DFT results

Within r²SCAN+SOC, the (110) surface of orthorhombic Au1 Cu2 Zn1 (space group Pmmm) (4.4 Å thick film) (remark: doubtful) is found to have a density of electronic states g(E) within roughly 0.2 eV on either side of the Fermi level of 0.354 states/eV per atom.